DFT (LDA) run on B2InN3, free-standing 2D crystal, in-plane uniaxial ε = +1.5%, ⊥ shortest lattice translation finished: mean distance to the nearest neighbour = 1.555 Å, height between the outermost atoms = 0.000 Å, shortest distance from In to its first shell of neighbours = 2.010 Å, longest distance from In to its first shell of neighbours = 2.012 Å, transverse strain in the plane = -0.611 %
DFT-PBEsol run on Br2Cu3O4Sr2 [I4/mmm], +1% uniaxial deformation along [001], cell otherwise fixed finished: mean distance to the nearest neighbour = 2.276 Å, shortest distance from Sr to its first shell of neighbours = 2.608 Å, longest distance from Sr to its first shell of neighbours = 2.608 Å
PBE+D3(BJ) run on trigonal Se [P3221], (0001) plane strained biaxially by +2%, remaining dimensions unchanged finished: mean distance to the nearest neighbour = 2.437 Å, shortest distance from Se to its first shell of neighbours = 2.437 Å, longest distance from Se to its first shell of neighbours = 2.437 Å
DFT-PBEsol run on ordered CdTe0.75Se0.25 [P-43m], [001], [110] shear strain component = +5.4% finished: mean distance to the nearest neighbour = 2.715 Å, shortest distance from Cd to its first shell of neighbours = 2.667 Å, longest distance from Cd to its first shell of neighbours = 2.820 Å
DFT-PBE run on GaInPSb [P3m1], in the InGaAsSb lattice finished: mean distance to the nearest neighbour = 2.564 Å, mean distance from the P site to its 4 nearest neighbours = 2.610 Å
DFT-PBE run on ordered W0.5Mo0.5Al5 [P312], [11-20], [1-100] shear strain component = +2.25% finished: mean distance to the nearest neighbour = 2.751 Å, shortest distance from Mo to its first shell of neighbours = 2.745 Å, longest distance from Mo to its first shell of neighbours = 2.868 Å
DFT-PBE run on Si4TaTi2V [Pmm2], (001) plane strained biaxially by +1.5%, remaining dimensions unchanged finished: mean distance to the nearest neighbour = 2.650 Å, shortest distance from Ti to its first shell of neighbours = 2.658 Å, longest distance from Ti to its first shell of neighbours = 2.970 Å
DFT-PBEsol run on N2VW [P-3m1], in the CrWN2 lattice finished: mean distance to the nearest neighbour = 2.068 Å, mean distance from the V site to its 6 nearest neighbours = 2.044 Å
DFT-PBEsol run on Y3TaO7 [C2221], +3.38% shear strain between [010] and [001] finished: mean distance to the nearest neighbour = 2.086 Å, shortest distance from Y to its first shell of neighbours = 2.194 Å, longest distance from Y to its first shell of neighbours = 2.436 Å
DFT-PBEsol run on CoGe7Ni7Si [Cm], (100) plane strained biaxially by +2.25%, remaining dimensions unchanged finished: mean distance to the nearest neighbour = 2.337 Å, shortest distance from Ni to its first shell of neighbours = 2.279 Å, longest distance from Ni to its first shell of neighbours = 2.918 Å
DFT (r2SCAN) run on Au2CoNiSn4 [C2/m], (001) plane strained biaxially by -4.5%, remaining dimensions unchanged finished: mean distance to the nearest neighbour = 2.527 Å, shortest distance from Co to its first shell of neighbours = 2.513 Å, longest distance from Co to its first shell of neighbours = 2.583 Å
DFT-PBE run on GeSi5C6 [P3m1], on the lattice of SnSi5C6 finished: mean distance to the nearest neighbour = 1.941 Å, mean distance from the Ge site to its 4 nearest neighbours = 1.994 Å
r2SCAN+D3(BJ) run on ordered Hf0.75Ti0.25Se2 [C2/m], [100], [010] shear strain component = +4.5% finished: mean distance to the nearest neighbour = 2.622 Å, shortest distance from Ti to its first shell of neighbours = 2.582 Å, longest distance from Ti to its first shell of neighbours = 2.587 Å
DFT-PBE run on ordered As2Se1.5S1.5, free-standing 2D crystal, ε_xx = +2%, other strain components zero, x ∥ shortest lattice vector finished: mean distance to the nearest neighbour = 2.333 Å, height between the outermost atoms = 2.742 Å, shortest distance from As to its first shell of neighbours = 2.280 Å, longest distance from As to its first shell of neighbours = 2.453 Å
DFT-PBEsol run on FH3Na4 [P4/mmm], [110], [001] shear strain component = +1.5% finished: mean distance to the nearest neighbour = 2.349 Å, shortest distance from H to its first shell of neighbours = 2.350 Å, longest distance from H to its first shell of neighbours = 2.407 Å
DFT-PBEsol run on ordered GeS0.5Se0.5, free-standing 2D crystal, strained -2% along both in-plane axes finished: mean distance to the nearest neighbour = 2.445 Å, height between the outermost atoms = 2.511 Å, shortest distance from Ge to its first shell of neighbours = 2.369 Å